r2SCAN+U predicts that V$_{2}$Zn$_{3}$O$_{8}$ (space group P2$_{1}$/c) has a magnetic moment of 0.00 μB/atom. r2SCAN predicts that Ti$_{6}$ZrHfN$_{8}$ (space group Fm$\bar{3}$m) has a density of 6.82 g/cm³, an energy above competing phases of 63 meV/atom, a cohesive energy of 6.79 eV/atom and a states at Fermi level of 0.44 per eV per atom. r2SCAN predicts that BiO2 (space group C2/c) has an electron self-trapping energy of 0.02 eV and a depth of the self-trapped electron's level of 0.71 eV. r2SCAN gives GaNb$_{5}$Ta$_{3}$Ge$_{7}$As$_{8}$ (space group Pm) a volume of 16.9 Å³/atom.